Computed values

Q: What does r2SCAN+D3(BJ)-ATM give for tetragonal Al<sub>3</sub>ScAs<sub>4</sub>S<sub>16</sub> (space group I-4, No. 82)?
A: The static relative permittivity is 8.

Q: What does DFT-r2SCAN give for a Pb dopant on a Ca site (Pb<sub>Ca</sub>) in rhombohedral YCaS<sub>2</sub> (space group R-3m, No. 166) (1 in 7)?
A: The energy of substitution is 4.2 eV.

Task: estimate the DFT-HSE06 result for a neutral O-site vacancy (V<sub>O</sub>) (next to 4 Zn) in monoclinic Zn<sub>5</sub>MgO<sub>6</sub> (space group P2, No. 3) (24-atom cell).
Answer: computed largest eigenvalue gap in the neighborhood of the Fermi level 2.727 eV and computed highest occupied to lowest unoccupied eigenvalue gap 2.727 eV

Q: What does OFR2 give for Cs2GeBr6 (space group Fm-3m)?
A: The effective mass of electrons is 0.52 m₀.

Q: What does DFT-PBEsol give for orthorhombic Au<sub>6</sub>Ca<sub>3</sub>Si<sub>5</sub>Ge (space group Fmm2, No. 42)?
A: The ΔE<sub>f</sub> is -0.5 eV per atom.

Task: estimate the DFT-PBEsol result for monoclinic Hg<sub>8</sub>Cd<sub>2</sub>SeS<sub>3</sub>Te<sub>6</sub> (space group Pm, No. 6).
Answer: formation energy referenced to the R3m phases of CdHg<sub>4</sub>Se<sub>2</sub>Te<sub>3</sub> and CdHg<sub>4</sub>S<sub>2</sub>Te<sub>3</sub> -0.192 meV atom⁻¹

Q: What does DFT-PBEsol give for Zr5NbC5 (space group C2/m)?
A: The bulk modulus B<sub>0</sub> is 219 GPa.

Task: estimate the DFT-r2SCAN result for orthorhombic ordered AlP<sub>0.8</sub>Sb<sub>0.2</sub> (space group Imm2, No. 44).
Answer: bulk modulus B<sub>0</sub> 82 GPa

Task: estimate the DFT-r2SCAN result for a Ga dopant on a Sn site (Ga<sub>Sn</sub>) in tetragonal ordered Sn<sub>0.125</sub>Si<sub>0.875</sub> (space group I-42m, No. 121) (1 in 4).
Answer: energy of substitution 0.2 eV

Q: What does mBEEF give for Y substituting for Ca in Ca2IrSn8 (space group P4/mmm) (1 in 8)?
A: The electronic density of states near the Fermi level (within about 0.4 eV) is 0.373 states/eV per atom.

Q: What does DFT-r2SCAN give for a neutral N-site vacancy (V<sub>N</sub>) in cubic NiPtC<sub>6</sub>N<sub>6</sub> (space group Fm-3m, No. 225) (28-atom cell)?
A: The mean radial shift ⟨Δr⟩ of the defect's first neighbours (negative if inward) is -0.117 Å and the greatest distance moved by any host atom is 0.129 Å.

Q: What does rigid-ion Morse (force field) give for a (100)-oriented surface of BaEr₂NiO₅ (space group #71) (5.5 Å film)?
A: The surface formation energy is 1.5 J m-2.